According to DFT-r2SCAN, NbSiC₂ (space group No. 156) has an electronic DOS in a window of about ±0.2 eV centered on the Fermi energy of 0.215 states/eV per atom.